First-principles data

When AgGa2AsSe2 [I-4m2] is calculated with DFT (LDA) (remark: without LO-TO splitting), the highest zone-center phonon frequency is 271 cm-1.